Computed values

Compound & Symmetry & Method & Unscreened plasma energy of the conduction electrons [eV] & Minimum Drude plasma frequency over polarization directions [eV] & Lowest plasmon energy [eV] & −ε′/ε″ (633 nm) & Solar energy absorption of an opaque layer [%] & Visible transmittance T$_{vis}$ at a film thickness of 10 nm [%] \\
\hline
YbPt$_2$Si$_2$ (ytterbium platinum silicide) & I4/mmm & r²SCAN & 4.65 & 4.17 & 18.43 & 0.63 & 38 & 41 \\